Formula, Space group, Case, Method, Remark, E_form [eV]
SrZn₄Si₃, "P4/mmm, No. 123", "neutral V_Zn, 32-atom supercell, referenced to the pure elements", r²SCAN, -, 0.65
Ga₃Al₅N₄P₄, "Pm, No. 6", "neutral V_P (site 1 of 4), 32-atom supercell, referenced to the pure elements", SevenNet-l3i5+D3(BJ) (machine-learned potential), doubtful: it relaxed to a cell whose proportions differ from the given one's by over 8%, 2.32
Nb3Rh, Fm-3m, "neutral Rh vacancy, 32-atom cell, Nb-rich", HSE, doubtful: it includes the strain energy of another functional's geometry, 2.91
La₂Y₃LuO₉, "P3m1, No. 156", "neutral Hᵢ, 45-atom supercell, referenced to the pure elements", MACE-MPA-0+D3(BJ) (machine-learned potential), -, 0.08
Y₄AsSe₃, "Pm3̄m, No. 221", "neutral Asᵢ, 32-atom supercell, referenced to the pure elements", GGA-PBEsol, -, 3.00
GaAlPSb, "P2/m, No. 10", "neutral V_Ga, 32-atom supercell, referenced to the pure elements", optB88-vdW, doubtful: it includes the strain energy of another functional's geometry, 0.56
Ti3Al7, P-1, "neutral Al-on-Ti antisite (next to 10 Al and 2 Ti), 30-atom cell, Al-rich", r²SCAN, -, 0.03
Y₄RuPt₃, "P4/mmm, No. 123", "neutral Ru_Y (14-fold site), 32-atom supercell, referenced to the pure elements", r2SCAN+SOC, doubtful: it includes the strain energy of another functional's geometry, 3.72
Pt₂BiSe₃, "R3̄m, No. 166", "neutral V_Bi, 48-atom supercell, referenced to the pure elements", MACE-MPA-0 (machine-learned potential), doubtful: it includes the strain energy of another functional's geometry, -0.05
InGa6AlN8, F-43m, "neutral Ga vacancy, 32-atom cell, from the pure elements", r²SCAN, doubtful, 7.14
La₂Rh₄InSn₃, "P4̄m2, No. 115", "neutral Inᵢ, 30-atom supercell, referenced to the pure elements", r²SCAN, doubtful: it includes the strain energy of another functional's geometry, 2.04
PdCuTe₄, "P2/m, No. 10", "neutral V_Pd, 24-atom supercell, referenced to the pure elements", GGA-PBEsol, -, 1.72